We ran DFT-PBEsol on Na4Ni7O16 (P-1) and found that its volume per atom is 11 A^3/atom.
We ran r2SCAN0 on KZn7Pd7NbF48 (P1) and found that its volume per atom is 13 A^3/atom.
We ran DFT (r2SCAN) on LiAg3Ti2O6 (C2/m) and found that its volume per atom is 12 A^3/atom.
When NaRhS2 (P-3m1) is calculated with DFT (r2SCAN), the volume per atom is 18 A^3/atom.